According to harmonic transition-state theory on rev-vdW-DF2, the reaction SiH3Cl* → SiH3* + Cl* on Ru/Si-terminated CsCl-type RuSi(110) precovered with 12.3 F per nm² (0.97 nm² cell) (remark: this method missed its lab check on clean surfaces' barriers; the surface itself rearranges; the layer rearranges into a lower form than its reference; an adsorbed state may be short-lived; it may split as it lands; the layer has a lower arrangement that the search missed; the barrier may be far too high, as the path may not begin at the reactant's lowest pose; counts from the reactant's rearranged layer; the top may be too high, as its layer is in a higher form than the reactant's; may include a further rebuilding of the surface; only an estimate, as no saddle converged) has a log10 of the forward rate constant in s⁻¹ at 200 °C of -4.2, a log10 of the forward rate constant in s⁻¹ at 300 °C of -1.5 and a log10 of the forward rate constant in s⁻¹ at 400 °C of 0.4.